Computed values

PdNiSi4 (R-3m) / PET-OMat-S (machine-learned potential) / bulk modulus B: 132 GPa
CaCN2 (R-3m), +1.5% biaxial strain in the (0001) plane / DFT (PBEsol) / bulk modulus B: 69 GPa
ordered Sc0.5In0.5N (R3m) / DFT (PBEsol) / bulk modulus B: 142 GPa
CsCl-type BeRh / DFT (PBEsol) / bulk modulus B: 229 GPa